Formula; System; Theory; Remark; Result
a shorted capacitor of tetragonal (P4mm) PbTiO3 (001) between SrO-ended SrRuO3(001) electrodes; 17 cation planes thick, ending in TiO2, cubic perovskite SrRuO3 strained to fit the film, abrupt single-domain model, with Sn in place of all the outermost cations at its top interface, polarized away from the top interface; LDA on r²SCAN+rVV10 geometries; "not checked against measurements; sensitive to spin; carriers spilled into the film in r2SCAN+rVV10, so barriers and fields reflect a pinned band edge, not the interface"; out-of-plane electric field in the film (negative if it opposes the polarization) -3.6 MV/cm
amorphous Ga-Zn-O with Ga:Zn = 1:2; "H atom (neighbours Ga at 1.69 Å (which has 3 O), Zn at 1.75 Å (3 O); nearest O at 2.65 and 2.75 Å) at an O vacancy holding one H (charge 0; as H on metal; the missing O was bonded to 1 Ga and 2 Zn; nearest metals Ga at 1.8 Å, Zn at 1.9 Å, Zn at 2.1 Å, Zn at 3.0 Å and Ga at 3.4 Å)"; HSE06 on r²SCAN geometries; "not checked against measurements; a learned potential made the glass; this form is never the stable one in HSE06"; "isotropic ¹H hyperfine coupling -0.3 MHz; principal ¹H hyperfine value (smallest in size) -0.9 MHz; principal ¹H hyperfine value (middle in size) -1.3 MHz; principal ¹H hyperfine value (largest in size) 1.4 MHz"